Within HSE06 hybrid DFT, InGa2Al2P5 in Cm is found to have a calculated band gap of 2.20 eV. Zr6Mn7 in R-3m was studied in HISS, where its calculated band gap equals 0.00 eV. Within HSE06+D3, a two-dimensional structure of HfZrSSe3 in Cm (N = 2 layers) is found to have a calculated band gap of 1.28 eV. Within HSE06 hybrid DFT, a (11-20)-oriented surface of TaNb2WC4 in R3m (4.7 Å thick film) is found to have a calculated band gap of 0.00 eV. A (010)-oriented surface of K2BF6 in Cm (10.4 Å thick film) was studied in r2SCAN meta-GGA (remark: doubtful: the gap is so narrow that the bands may be crossed or inverted), where its calculated band gap equals 0.05 eV. The (100) surface of BaPd2Al in Pmmn (4.3 Å film) was studied in MS-PBEl, where its calculated band gap equals 0.00 eV. Within DFT (PBEsol), the (001) surface of Pd6CuGa5 in P2/m (12.3 Å film) is found to have a calculated band gap of 0.00 eV. Within vdW-DF3-opt2, Cs3ClBr2 in P-3m1 is found to have a calculated band gap of 4.12 eV. Within HSEsol, a film with its surfaces parallel to the (001) planes of SrIrIn2 (thickness t ≈ 8 Å) is found to have a calculated band gap of 0.00 eV. Within HSE12s, TiFeP in Pnma is found to have a calculated band gap of 0.00 eV. Within HSE06 hybrid DFT, half-Heusler TiIrAs in F-43m is found to have a calculated band gap of 1.72 eV. Within HSE06 hybrid DFT, a (110)-oriented surface of CoNi3Cu2 in P4mm (3.5 Å thick film) is found to have a calculated band gap of 0.00 eV. Within r²SCAN+SOC, a (100)-oriented surface of LaSnSe in I4/mmm (6.3 Å thick film) is found to have a calculated band gap of 0.00 eV. Within HSE06 hybrid DFT, a (100)-oriented surface of La2YNi2B2N3 in I4/mmm (5.5 Å thick film) is found to have a calculated band gap of 0.00 eV. Within HSE06 hybrid DFT, MnPt2Zn8 in Immm (remark: not the ground state) is found to have a calculated band gap of 0.00 eV. The (010) surface of BaAg2Te2 in Pnma (9.2 Å film) was studied in HISS, where its calculated band gap equals 2.13 eV.